Simulation summary

Ni2Al3 (P-3m1), Rh migration by the vacancy mechanism, on Al's site, paired with a vacancy of Al, rich limits set by the pure elements or spontaneous vacancies, ignoring other compounds; r2SCAN (remark: this method missed its lab check; diffusion in real samples may be far faster); activation energy of diffusion with equilibrium vacancies, Ni-rich 3.16 eV; activation energy of diffusion with equilibrium vacancies, Al-rich 4.23 eV